DFT results

reaction Rh(Me-amd)(CO)2* + O* → Rh(Me-amd)(CO)* + CO2* on Rh(111), Me-amd: N,N'-dimethylacetamidinate by rev-vdW-DF2 (remark: the saddle is only one stage's, and another may be higher; DFT didn't follow the whole path) -> Rh-C distance in the transition state (breaking bond) 3.16 Å, C-O distance in the transition state (forming bond) 1.82 Å, magnitude of the transition state's imaginary frequency (rigid slab) 457 cm-1, net Bader charge on the adsorbate in the transition state -0.66 e, zero-point correction to the forward barrier -0.03 eV